First-principles data

Within GGA-PBEsol, RuSrBH (#129) is found to have a relative temperature coefficient of the electron-phonon resistivity, d(ln ρ)/dT, at 300 K of 0.39 % per K.